First-principles data

Calculations on a sheet of TiSTe (+1% uniaxial strain along a shortest lattice vector) with r2SCAN (remark: doubtful) yield a work function φ of 5.04 eV.
Calculations on a sheet of TiGeS2Se2 (on the lattice of SnGeS2Se2) with PBE yield a work function φ of 6.24 eV.
Calculations on an atomically thin sheet of titanium diselenide with HSE06 (remark: doubtful: this k-mesh is coarse for a metal) yield a work function φ of 5.14 eV.
With PBE, we obtain for a sheet of NbW2S6 a work function φ of 5.77 eV.
With LDA+SOC, we obtain for an atomically thin sheet of MoReS2Se2 a work function φ of 4.61 eV.
Calculations on an atomically thin sheet of tantalum disulfide (biaxial strain ε_∥ = +0.8%) with LDA yield a work function φ of 6.10 eV.
With PBE, we obtain for an atomically thin sheet of GeSc2Te4 a work function φ of 4.87 eV.
Calculations on an atomically thin sheet of NbWZrS6 (in the NbWReS6 lattice) with WC yield a work function φ of 5.86 eV.
With PBE, we obtain for an atomically thin sheet of TaSnS4 (biaxial strain ε_∥ = +2%) a work function φ of 5.71 eV.
Calculations on a sheet of MnFeSSe with PBEsol (remark: doubtful) yield a work function φ of 4.50 eV.
Calculations on an atomically thin sheet of Ga2Se2Te (in the Sb2Se2Te lattice) with PBE (remark: doubtful) yield a work function φ of 5.44 eV.
With PBE, we obtain for an atomically thin sheet of Cr3CoS4Br4 (uniaxially strained by +2.4% along a shortest lattice vector, transverse dimensions unchanged) a work function φ of 5.80 eV.
Calculations on an atomically thin sheet of chromium diselenide with r2SCAN yield a work function φ of 6.06 eV.
With revPBE, we obtain for an atomically thin sheet of HfSnSe4 (in the HfSnS4 lattice) a work function φ of 5.26 eV.
Calculations on an atomically thin sheet of CoCrS2Cl2 with optB88-vdW (remark: doubtful) yield a work function φ of 6.30 eV.
With PBEsol, we obtain for an atomically thin sheet of CoFePBr (remark: doubtful) a work function φ of 4.88 eV.
Calculations on an atomically thin sheet of WSeTe with r2SCAN (remark: doubtful) yield a work function φ of 4.72 eV.
Calculations on an atomically thin sheet of TiSnTaS6 (biaxial strain ε_∥ = +2.4%) with r2SCAN (remark: doubtful) yield a work function φ of 5.92 eV.
With LDA, we obtain for an atomically thin sheet of BiNbSe4 (uniaxial ΔL/L_0 = +0.75% along the in-plane direction orthogonal to a shortest lattice vector) a work function φ of 5.77 eV.
With LDA, we obtain for an atomically thin sheet of TiSSe (remark: doubtful) a work function φ of 5.53 eV.
With WC, we obtain for an atomically thin sheet of TiVO4 a work function φ of 6.26 eV.
With LDA, we obtain for an atomically thin sheet of ZrTiBi2Br2 a work function φ of 4.73 eV.
With PBEsol, we obtain for an atomically thin sheet of ruthenium dioxide a work function φ of 6.26 eV.
Calculations on an atomically thin sheet of VSnSe4 (uniaxial ΔL/L_0 = +1% along the in-plane direction orthogonal to a shortest lattice vector) with r2SCAN yield a work function φ of 5.75 eV.
Calculations on a sheet of WHfSTe3 (on the lattice of WMoSTe3) with r2SCAN (remark: doubtful) yield a work function φ of 4.90 eV.
With PBEsol, we obtain for an atomically thin sheet of Nb2NiS5 a work function φ of 5.69 eV.
Calculations on a sheet of NbS2 with PBE yield a work function φ of 6.13 eV.
Calculations on an atomically thin sheet of V2Se3Te (biaxial strain ε_∥ = -1.2%) with PBEsol (remark: doubtful) yield a work function φ of 4.96 eV.
Calculations on an atomically thin sheet of vanadium diselenide (in the VS2 lattice) with PBE yield a work function φ of 5.31 eV.
With PBEsol, we obtain for an atomically thin sheet of TaSnS3Se a work function φ of 5.35 eV.
With PBE, we obtain for an atomically thin sheet of HfTeSe2 a work function φ of 4.86 eV.
Calculations on a sheet of ScGeInTe4 with PBEsol (remark: doubtful) yield a work function φ of 5.08 eV.